{"compound": "Zn2GeSiN4", "space_group": "P2_1", "system": "+4.5% biaxial strain parallel to (100)", "method": "HSE06@PBE", "theoretical lowest direct band-gap energy E_dir [eV]": 3.133}